AuCu2In4 in No. 12, (100) facet, 10.7 Å film by HISS (remark: doubtful) => electronic DOS in a window of about ±0.2 eV centered on the Fermi energy 0.359 states/eV per atom
InSnBi, (100)-oriented slab, about 9 Å thick, with Hg for the outermost In by HSE06 => electronic DOS in a window of about ±0.2 eV centered on the Fermi energy 0.389 states/eV per atom